Computed values

PCl3 on α-cristobalite SiO2(101) with 4.9 single silanols per nm² (undissociated, 0.61 molecules/nm²) was studied in r²SCAN+rVV10, where its shortest O-H···Cl hydrogen bond length, from surface H to acceptor Cl equals 2.42 Å and its largest change in phosphorus-chlorine bond length on adsorption equals 0.035 Å.

The point defect Y_Si in silicon-I (charge 0, spin 1/2, about C1 symmetry, nucleus: Si with 4 Si at 2.35 to 2.36 Å, 5.32 Å from the atom with the most spin) was studied in HSE06 hybrid DFT (remark: sensitive to the k-mesh), where its net spin within the atom's Voronoi cell equals 0.029 electrons, its s contribution to the site's PAW-sphere spin magnetisation equals 0.003 electrons and its spin-up minus spin-down p occupation in the atom's PAW sphere equals 0.012 electrons.

The point defect Fe_i in corundum (alumina) (charge +3, spin 1/2, about Ci symmetry, nucleus: O with 1 Fe at 1.88 Å and 4 Al at 1.91 to 2.16 Å, 1.88 Å from the atom with the most spin, mean of 2 alike) was studied in r²SCAN on HSE06 geometries (remark: in a test radical the isotropic part was over 25% off the all-electron value), where its isotropic hyperfine interaction with the oxygen-17 nucleus equals -1.27 MHz and its anisotropic ¹⁷O hyperfine coupling constant b (A∥ = a + 2b) equals -5.36 MHz.

the reaction MoCl2* → MoCl* + Cl* on Mo(110) precovered with 5.3 C per nm² (1.12 nm² cell) was studied in rev-vdW-DF2 (remark: this method puts whole depositions too far uphill; the surface itself rearranges; the layer rearranges into a higher form than its reference, and a lower one may exist; the layer has a lower arrangement that the search missed), where its ΔE_r (each adsorbed species calculated separately) equals -0.89 eV.

The reaction Hf(NMe2)4 → Hf(NMe2)3* + NMe2* (Hf(NMe2)4 = tetrakis(dimethylamido)hafnium) at a full inhibitor layer of 1,3-dimethylimidazol-2-ylidene (bound by IMe → C5H7N2* + ½ H2; 3.8 per nm²) on bare Ru(0001) (1.57 nm² cell, gas at 10 Pa) was studied in transition-state theory on rev-vdW-DF2//r²SCAN+rVV10 (remark: not checked against measurements; from a constrained structure, not a true saddle; the final products' energy is unknown; with estimated vibrations), where its log10(net TOF / s⁻¹) at 150 °C, without competing reactions equals -85.6, its log10(net TOF / s⁻¹) at 250 °C, without competing reactions equals -70.6 and its log10(net TOF / s⁻¹) at 350 °C, without competing reactions equals -60.3.

the gas-phase protolysis Cu(hfac)(vtms) + HCl → Cu(vtms)Cl + Hhfac (Hhfac: hexafluoroacetylacetone (enol), hfac: hexafluoroacetylacetonate, vtms: vinyltrimethylsilane, SiC5H12) was studied in PBE0-D3(BJ)//ωB97X-D3(BJ) (remark: the same calculation in ωB97M-V missed its lab check on transition metals' reaction enthalpies), where its H(products) − H(reactants) at 298 K equals 13.9 kJ/mol.

Within DFT (PBEsol), P42/nmc-phase ZrO2 whose cation sites are 12.5% Sc and whose O sites are 3.12% vacant, the vacancies compensating the dopant (zero stress, one Zr28Sc4O62 special quasirandom structure (SQS)) (remark: not checked against measurements) is found to have a shortest lattice parameter of the pseudocubic cell of 5.063 Å, an intermediate pseudocubic lattice parameter of 5.065 Å and a longest cell edge in the pseudocubic setting of 5.131 Å.

A surface Zn atom (bonded to 4 O; 1.1 Å below the adsorbate-free surface's top heavy atom) beside intact adsorbed MoF6 on am-InGaZnO4 with a surface OH concentration of 6.9 per nm² (surface coverage 0.86 nm⁻²) was studied in PBEsol ΔSCF on r²SCAN+rVV10 geometries (remark: its lab check passed, but had no case like this; one small patch, and a learned potential made the glass; the surface is metastable, as it has a lower form; its calibration, in a metal, may not carry over; at best metastable, as a reacted form is lower; a bond of the surface opens), where its Zn 2p3/2 XPS binding energy referred to the vacuum level of the surface before adsorption and calibrated to a single measured peak equals 1026.77 eV.

Within ωB97X-D3(BJ), gaseous Ni(OAc) (name: (acetato)nickel) is found to have a Hirshfeld charge q(Ni) of 0.33 e, a Hirshfeld charge on the acetato ligand of -0.33 e, a Hirshfeld ρ_s(Ni) of 0.93 and a Hirshfeld spin population on the acetato ligand of 0.07.

Within B2GP-PLYP-D3(BJ)//ωB97X-D3(BJ), the dissociative attachment process e + SnClBr2 → Cl⁻ + SnBr2 in the gas phase (remark: not checked against measurements) is found to have a thermodynamic threshold energy at 0 K of -1.67 eV.

Within r²SCAN+rVV10, the reaction Si-C + H2 → Si-H + H-C of one molecule with one Si-C bond in amorphous SiOCN network in which 11% of the atoms are hydrogen (simulation cell Si40O40N18C10H14) (at one 1.98 Å bond picked for a low transition state, with the attacked Si bonded to 2 O, 1 N and 1 C, and the leaving C to 2 H and 2 Si at angles of 97°, 109° and 140° to the bond, in the product) (remark: the glass is a bond-switching model) is found to have a Bader charge on the attacked Si atom of 3.09 e, a partial charge (Bader) on the leaving C of -0.79 e, a Bader charge on the attacking H atom of the molecule of -0.66 e and a Bader charge of the transferred hydrogen of 0.02 e.

Within rev-vdW-DF2, an adsorbed rhodium cluster of 2 atoms on clean GaN(10-10) (most stable configuration found, no reaction with the surface) (remark: the same calculation in r2SCAN+rVV10 missed its lab check) is found to have a binding energy per atom relative to isolated adatoms (positive = bound) of 0.81 eV, a dissociation energy for loss of one atom as an isolated adatom of 1.62 eV, an energy per atom above the bulk-metal reference of 1.88 eV and an average energy per atom needed to remove all atoms of the cluster from the surface to vacuum as free atoms of 4.23 eV.

Within ωB97X-D3(BJ), the transition state of the gas-phase reaction Ru(tmm)(CO)2 + Si(CH3)(OSiH3)3 → Ru(Si(OSiH3)3)(CH3)(tmm)(CO)2 (singlet path; second reactant: a molecular model of a methyl; surface modeled: a low-k organosilicate; tmm: trimethylenemethane) is found to have an abs(ν_imag) of 163 cm-1 and a sum of Hirshfeld charges on the atoms of the first reactant of 0.15 e.

TiNCl2* decomposition to TiCl2* + N* on the mixed N–Ti termination of TiN(100) was studied in harmonic transition-state theory on RPBE//rev-vdW-DF2, where its log10 of the forward rate coefficient in s⁻¹ at 200 °C equals -18.5, its log10 of the forward rate coefficient in s⁻¹ at 300 °C equals -13.0, its log10 of the forward rate coefficient in s⁻¹ at 400 °C equals -9.2 and its log₁₀(k_−1/s⁻¹), reverse step, per site with θ = 1 for each reacting adsorbate, T = 300 °C equals 11.3.

The (F_C + Vac_Si) complex in 4H-silicon carbide (4H polytype, charge -2, spin 1/2, on the hexagonal site of Si and the quasi-cubic site of C, about C1 symmetry, nucleus: Si with 4 C at 1.83 to 1.92 Å, 1.83 Å from the atom with the most spin) was studied in DD-PBE0 on HSE06 geometries, where its net spin within the atom's Voronoi cell equals 0.011 electrons.

An In atom (bonded to 5 O; 2.90 Å from the defect) at interstitial H (charge +1; as a hydroxyl; nearest metals Ga at 2.5 Å, Ga at 2.6 Å, In at 2.7 Å, In at 2.8 Å and In at 2.9 Å) in amorphous InGaO_x (In/Ga = 2/1) was studied in HSE06 on r²SCAN geometries (remark: such values missed their lab check, which had only other elements; a learned potential made the glass), where its ¹¹⁵In quadrupolar coupling constant C_Q equals 281 MHz.

Within HSE06 on r²SCAN geometries, an extra Cu atom in amorphous Ge2As3Se5 (charge 0, mean over cells' lowest sites) (remark: not checked against measurements; a learned potential made the glass; the guest binds to a flaw of the glass in some cells; charge or spin leaves the guest in some cells) is found to have a solution energy relative to a free Cu atom of -2.83 eV.

the gas-phase bond fission of GeH2FCl yielding GeH2Cl + F was studied in ωB97M-V//ωB97X-D3(BJ) (remark: not checked against measurements), where its bond dissociation energy (BDE) at 0 K equals 5.35 eV.

The reaction PC4H11O3* → PC4H10O2* + HO* at a full inhibitor layer of butylphosphonic acid (bound by BuPO3H2 → PC4H10O3* + ½ H2; 5.4 per nm²) on bare W(110) (1.48 nm² cell) was studied in transition-state theory on optB88-vdW//r²SCAN+rVV10 (remark: r2SCAN+rVV10 missed its lab check on layers' densities and losses; an unconfirmed saddle; other bonds change too; the products may lie far above their lowest places; with estimated vibrations), where its log10 of the reverse rate constant in s⁻¹ at 250 °C equals 6.8.

the reaction cyclo[CH2CH2CH2CHCHCH]* → chd* + H* on Si-terminated C49-TiSi2(021) (axes a < c < b) (chd: 1,3-cyclohexadiene) was studied in harmonic transition-state theory on optB88-vdW//rev-vdW-DF2 (remark: the same calculation in rev-vdW-DF2 missed its lab check on barriers), where its log₁₀(k_−1/s⁻¹), reverse step, per site with θ = 1 for each reacting adsorbate, T = 300 °C equals 5.3.

the reaction Cu(acac)2* → Cu(acac)* + acac* on Al-terminated θ-CuAl2(001) (acac: acetylacetonate) was studied in harmonic transition-state theory on rev-vdW-DF2 (remark: this method missed its lab check on barriers; a bond is so stretched that an adsorbate may be little more than its pieces; the saddle has no imaginary mode on a rigid slab; the surface itself rearranges; it probably has a faster way to split), where its log10 of the forward rate coefficient in s⁻¹ at 200 °C equals 9.9, its log10 of the forward rate coefficient in s⁻¹ at 300 °C equals 10.3 and its log10 of the forward rate coefficient in s⁻¹ at 400 °C equals 10.6.

Within r2SCAN meta-GGA, copper (Cu) (Fm-3m) is found to have a lattice parameter along the a axis of 3.573 Å. In the lab, Cu (Fm-3m) shows a = 3.61 Å (cubic).

Within scalar-relativistic r²SCAN, an isolated Al⁰–Y⁰ atom pair (lowest electronic state located, positive if the negative end points away from Y) is found to have a μ at 0.5 Å separation of 3.28 D, a μ at 0.6 Å separation of 3.87 D, a μ at 0.7 Å separation of 4.02 D, a μ at 0.8 Å separation of 3.83 D, a μ at 0.9 Å separation of 4.73 D and a μ at 1 Å separation of 4.02 D.

Within RPBE ΔSCF on r²SCAN+rVV10 geometries, a C atom (bonded to O and Co, and to 3 Rh of the surface; one of 2 alike) of intact adsorbed dicobalt hexacarbonyl tert-butylacetylene on Rh(111) (clean surface) (surface coverage 1.01 nm⁻²) (remark: its lab check passed, but had no case like this; at best metastable, as a reacted form is lower) is found to have a C 1s BE (vs. E_F, one-point calibration to experiment) of 285.40 eV.